Calculated properties

hexagonal WO3 (P6/mmm), (11-20) surface, 8.6 Å film; BLYP; calculated band gap: 0.58 eV; vs experiment: WO3 (hexagonal, P6/mmm): optical gap = 3.17 eV (nanostructure, hydrothermal nanosheet film grown with 20% ethanol, UV-Vis Tauc plot)